With r2SCAN, we obtain for Bi2Cu(SeO3)4 in P21/c a magnitude of the Cu spin magnetic moment with spin-orbit coupling of 0.67 μ_B and a total spin moment M_spin with spin–orbit coupling (SOC) of 1.00 μB per formula unit.

Calculations on BaOs(PO4)2 in C2/m, #12 with r2SCAN yield a magnitude of the Os spin magnetic moment with spin-orbit coupling of 0.92 μ_B.

Calculations on InNpBr4 in C2/c with r²SCAN+U yield a magnitude of the Np spin magnetic moment with spin-orbit coupling of 3.63 μ_B.

With r2SCAN, we obtain for CoIr in Pmmn, #59 a magnitude of the Co spin magnetic moment with spin-orbit coupling of 2.05 μ_B, a magnitude of the Ir spin magnetic moment with spin-orbit coupling of 0.34 μ_B and a total spin moment M_spin with spin–orbit coupling (SOC) of 2.24 μB per formula unit.

Calculations on Mn3Pd4Pt in Cmmm, #65 with r2SCAN yield a magnitude of the Mn spin magnetic moment with spin-orbit coupling of 4.13 μ_B and a total spin moment M_spin with spin–orbit coupling (SOC) of 4.10 μB per formula unit.

Calculations on Co3Ir in P-6m2, #187 with r2SCAN yield a magnitude of the Co spin magnetic moment with spin-orbit coupling of 2.01 μ_B, a magnitude of the Ir spin magnetic moment with spin-orbit coupling of 0.44 μ_B and a total spin moment M_spin with spin–orbit coupling (SOC) of 6.02 μB per formula unit.

With r²SCAN+rVV10, we obtain for FeIn2TeSe3 in P1, #1 a magnitude of the Fe spin magnetic moment with spin-orbit coupling of 3.32 μ_B.

Calculations on Bi2CoO3(SO4) in Pbcm, #57 with r²SCAN+U+rVV10 yield a magnitude of the Co spin magnetic moment with spin-orbit coupling of 2.57 μ_B.